Calculated properties

[PBE0-D3(BJ)//ωB97X-D3(BJ)] the gas-phase ion-pair formation e⁻ + NbCl → Nb⁺ + Cl⁻ + e⁻ (remark: not checked against measurements; an atom's spin-orbit lowering may be too small): reaction threshold energy from thermochemistry at 0 K = 7.81 eV
[r2SCAN on HSE06 geometries] InGaZnO₄ [P2/m], defect pair of a Zn antisite on the Ga site and a Zn antisite on the Ga site, Ga and Zn ordered in rows, charge +1, spin 3/2, about Cs symmetry, nucleus: Zn with 5 O at 1.96 to 2.07 Å, part of the defect, 2.0 Å from the atom with the most spin: C_Q(⁶⁷Zn) = -7.18 MHz, net unpaired spin inside the atomic Voronoi polyhedron = 0.042 electrons
[optB88-vdW//r2SCAN+rVV10] dimerized Si(100)-(2×1) surface saturated with one Cl atom per dimer atom, reaction GeH4 → GeH3* + H* (opening one of the surface's Si-Si bonds), 1.18 nm² supercell (remark: r2SCAN+rVV10 missed its lab check on barriers; an approximate top, which may be no true saddle): activation barrier relative to the adsorbed state = 2.03 eV, transition-state energy referenced to the reactants at infinite separation = 1.84 eV
[r2SCAN+rVV10] single Na atom on freestanding 1H-WS₂ monolayer with one S vacancy in the top S layer, adsorption geometry, approach from the underside: Bader charge of Na = 0.91 e, Na magnetic moment (Hirshfeld) = 0.00 Bohr magnetons, total spin moment of the cell = 1 Bohr magnetons, minimum Na–S distance = 2.73 Å
[r2SCAN+rVV10] clean Ru(0001) surface, reaction Ru(cymene)(chd) → Ru(cymene)* + chd* (Ru(cymene)(chd) = (1,3-cyclohexadiene)(p-cymene)ruthenium) at a full inhibitor layer of bis(dimethylamino)dimethylsilane (bound by SiMe2(NMe2)2 → SiC6H17N2* + ½ H2; 1.9 per nm²), 1.57 nm² supercell (remark: not checked against measurements; the inhibitors move aside, over an unknown barrier; the top may be a constrained point on the way into the layer): transition-state energy referenced to the reactants at infinite separation = 3.65 eV, transition-state energy difference between the inhibited and uninhibited surfaces (inhibited − uninhibited, each at its best site) = 6.46 eV
[rev-vdW-DF2//r2SCAN+rVV10] clean InN(0001) surface with indium adatoms in a (2×2) arrangement, reaction H2(g) → H* + H* (dissociative adsorption; H goes to the In adatom and H to the In rest atom) at an adatom and the nearest rest atom (bare In and bare In), 1.30 nm² surface cell (remark: not checked against measurements; its electronic state is in doubt; the path was followed in a higher electronic state): energy of reaction, from isolated reactants to product = -0.50 eV
[RPBE on rescaled rev-vdW-DF2 geometries] single Cu_Sc defect 2.6 Å beneath the Sc-terminated ScSi(010) surface, axes c < a < b (remark: the same calculation in rev-vdW-DF2 missed its lab check on pure metals; reference state: run without spin, though it may be magnetic): E_segr from a like site at 4.8 Å depth to this site (negative if exothermic) = -0.03 eV
[scalar-relativistic CCSD(T)] isolated V⁰–Pt⁰ atom pair, lowest state found, referenced to the free atoms (remark: not checked against measurements; lacks spin-orbit coupling, which matters here): pair potential V(r) at r = 1 Å = 142.5 eV, pair potential V(r) at r = 1.1 Å = 86.03 eV, pair potential V(r) at r = 1.2 Å = 51.42 eV, pair potential V(r) at r = 1.3 Å = 29.54 eV, pair potential V(r) at r = 1.4 Å = 16.05 eV, pair potential V(r) at r = 1.5 Å = 7.759 eV
[HSE06 ΔSCF on r2SCAN+rVV10 geometries] a-SiO₂ functionalized with OH at 4.1 groups/nm², C atom (in a molecule with no bond to the surface; bonded to 2 H and 2 C; one of 2 alike) of intact adsorbed tricarbonyl(1,3-cyclohexadiene)ruthenium, adsorbate coverage of 0.69 per nm² (remark: not checked against measurements; one small patch, and a learned potential made the glass; the surface is metastable, as it has a lower form): core-level C 1s binding-energy shift (relative to C bonded to 2 H and 2 C in gaseous Ru(chd)(CO)3) = -0.48 eV
[rev-vdW-DF2] the reaction RuCl2* → RuCl* + Cl* on Ru/Si-terminated CsCl-type RuSi(110) (remark: this method puts whole depositions too far uphill): reaction energy at infinite separation of the adsorbed species = 0.56 eV
[r2SCAN+rVV10] short-circuited RuAl/BaTiO₃/RuAl (001) heterostructure with Ru-terminated RuAl and with BaTiO₃ in the tetragonal P4mm phase, 17 cation layers, BaO-terminated, CsCl-type RuAl strained to match the film, abrupt interfaces, single domain (remark: not checked against measurements): lower principal epitaxial strain of the electrode on the film (tensile positive) = -5.9 %, upper principal value of the electrode's lattice-mismatch strain when fitted to the film (positive if stretched) = -5.9 %
[transition-state theory on r2SCAN+rVV10 (no better than guessing on published processes)] bare Cu(111) versus amorphous SiO2 with 4.1 OH per nm², initial uptake of HfCl4 after the inhibitor methanethiol (100 Pa; a layer with a one-molecule gap in each cell wherever it stays), precursor at 10 Pa (remark: this method missed its lab check on sticking probabilities; first steps on ideal surfaces, not a film's selectivity; one patch of a glass that a learned potential made; the slab has a lower form; this approach missed its lab check on selectivity): log10 of the uptake selectivity for Cu(111) over SiO₂ (ratio of rates) at 150 °C = 0.0
[optB88-vdW//rev-vdW-DF2] CH₃CH₂CH₂CH₃(ads) on Pt(111) (remark: the same calculation in rev-vdW-DF2 missed its lab check): ΔE_ads (negative for stable adsorption) = -0.66 eV, E_form using CH₄ gas and H₂ gas as references = 1.30 eV
[HSE06 hybrid DFT] polar Pca2₁ phase of HfO₂ with 12.5 cat.% Sm and compensating vacancies on 3.12% of O sites, fully relaxed Hf₂₈Sm₄O₆₂ supercell, one special quasi-random structure: mean static relative permittivity at constant strain = 22.0, ε_aa(0) at fixed strain, a being the long axis = 19.2, ε_22^S (static) = 22.5, ε_cc(0) at fixed strain, c being the polar axis = 24.4
[B2GP-PLYP-D3(BJ)//ωB97X-D3(BJ)] I atom loss from gaseous SnFI₂ to form SnFI (remark: not checked against measurements): BDE at 0 K = 0.83 eV
[DLPNO-CCSD(T)/CBS//B3LYP-D4 plus ωB97M-V/SMD solvation with no outer waters and a literature proton hydration energy] the aqueous equilibrium [PbCl(H2O)3]⁺ ⇌ [PbCl(OH)(H2O)2] + H⁺ (remark: the same calculation in ωB97M-V/SMD missed its lab check; the method's mean absolute error on like measurements is 4.4 log units): dissociation constant (pKa, 25 °C) = 8.6